| crystal | space group | case | functional | result |
|---|---|---|---|---|
| Sr2Ti2Sb2OF2 | I4/mmm | - | r2SCAN meta-GGA | DOS near E_F (about ±0.2 eV) 0.406 states/eV per atom |
| ZrTiSi4 | Amm2 | +0.5% biaxial strain in the (001) plane | DFT (PBEsol) | DOS near E_F (about ±0.2 eV) 0.241 states/eV per atom |
| PbReSe4 | P3m1 | at p = 1.5 GPa | MS2 | DOS near E_F (about ±0.2 eV) 0.704 states/eV per atom; spin polarisation in the vicinity of the Fermi level 23.01 %; maximum site-projected spin moment 0.776 μB |
| CuIn2SnO6 | P-6m2 | - | DFT (PBEsol) | DOS near E_F (about ±0.2 eV) 0.247 states/eV per atom; spin polarisation in the vicinity of the Fermi level 66.06 %; maximum site-projected spin moment 0.546 μB |
| MoZrTaS6 | - | 2D sheet | WC | DOS near E_F (about ±0.2 eV) 0.572 states/eV per atom; spin polarisation in the vicinity of the Fermi level 3.43 %; maximum site-projected spin moment 0.427 μB |
| TaAl2 | P6222 | at 16 GPa | DFT (PBEsol) | DOS near E_F (about ±0.2 eV) 0.667 states/eV per atom |
| Ga2NSb | R3m | - | r2SCAN meta-GGA | DOS near E_F (about ±0.2 eV) 0.288 states/eV per atom; avg. Fermi velocity v_F 5.415 10⁵ m/s |
| Au2Ni3Sn2 | C2/m | +0.75% [001] uniaxial strain | revPBE | DOS near E_F (about ±0.2 eV) 0.682 states/eV per atom |